Simulation summary

## Mg2Cd2Se3Te (space group #160), neutral antisite Te on the Cd sublattice (Te_Cd) (next to 1 Se and 3 Te), 32-atom simulation cell, with respect to the elemental phases
DFT-PBEsol results
formation enthalpy: 2.19 eV